Calculated properties

Task: estimate the r2SCAN meta-GGA result for a neutral Pb-on-Se antisite (site 2 of 5) in Pb2Sn4Se5Te [P3m1] (36-atom cell) (remark: doubtful: the cells may differ in a second way, such as a distortion that only some of them made, so their differences needn't come from the stated change).
Answer: computed widest gap near the Fermi level 0.233 eV and computed gap between filled and empty levels 0.031 eV

Task: estimate the GAM result for D024 Pt3Ti.
Answer: density of states within about 0.4 eV of the Fermi level 0.532 states/eV per atom

Experimentally, Bi2Te2S (tetradymite, R-3m) has a density of 7.3 g/cm³.
Q: What does HSE06+D3 give for Bi2Te2S [C2/m]?
A: The lattice constant a is 7.342 Å, the lattice constant b is 4.239 Å, the lattice constant c is 10.41 Å, the density is 7.436 g/cm³, the mean distance to the nearest neighbour is 3.005 Å and the mean distance from Te to its 3 nearest neighbours is 3.016 Å.

Q: What does HSE06 hybrid DFT give for a (010)-oriented Zn3CdTe4 surface [No. 8] (slab thickness = 4.4 Å)?
A: The computed band gap is 3.08 eV.

Q: What does r2SCAN meta-GGA give for the Cl_Br (q = 0) defect (site 2 of 2) in IrCs2ClBr5 [No. 107] (calculated in a cell of 36 atoms)?
A: The spin polarisation near the Fermi level is -49.59 %, the net spin moment of the cell is 4 μB and the largest spin moment on one atom is 0.591 μB.

Q: What does HSE06 hybrid DFT give for a (110) film of TiPt (about 8 Å thick, with Au for the outermost Pt)?
A: The density of states within about 0.2 eV of the Fermi level is 0.454 states/eV per atom.

Q: What does r2SCAN+SOC give for Lu substituting for Nb in beta-Nb2C [P-31m] (1 in 18)?
A: The substitution energy is 1.03 eV.

Task: estimate the HSE06 hybrid DFT result for PdW4Ta5 [No. 123] (remark: doubtful: it includes the strain energy of another functional's geometry).
Answer: formation energy -0.13 eV per atom

Task: estimate the GGA-PBEsol result for a slab cut parallel to the (110) plane of Ir4Cr (parent-cubic {210} orientation, thickness of about 8 Å, with replacement of the outermost iridium by nickel).
Answer: magnetic moment 0.22 μB per atom

Q: What does r2SCAN meta-GGA give for the Na_Ca defect in Ni3Fe2Ca [No. 191] (substituted fraction x = 1/6)?
A: The substitution energy is 1.55 eV.

Q: What does GGA-PBEsol give for the O_i (q = 0) defect in Zn2AuPt3 [No. 123] (24-atom cell, chemical potentials of the pure elements)?
A: The formation energy is 2.22 eV.

Q: What does HSE06 hybrid DFT give for a neutral Sb vacancy in Cs3Rb2CuSb2 [R-3m] (32-atom cell, from the pure elements) (remark: doubtful: it includes the strain energy of another functional's geometry)?
A: The formation energy is 3.66 eV.

Task: estimate the GGA-PBEsol result for Ti3HfAs2P2 [No. 156].
Answer: elastic constant C33 245.4 GPa, elastic constant C44 140.2 GPa, Poisson's ratio (Hill average) 0.239, longitudinal speed of sound in a polycrystal 6.212 km/s, transverse speed of sound in a polycrystal 3.637 km/s and elastic Debye temperature 472.6 K

Task: estimate the EAM (force field) result for CoPd2 [C2/m].
Answer: volume 13.7 Å³ per atom

Q: What does MEAM (force field) give for a (101)-oriented Ni4Cr surface [No. 87] (slab thickness = 8.7 Å)?
A: The surface energy is 2.12 J/m².

Task: estimate the PET-OMat-S+D3(BJ) (machine-learned potential) result for Zn3Cd2HgTe6 [Cm].
Answer: volume 31.4 Å³ per atom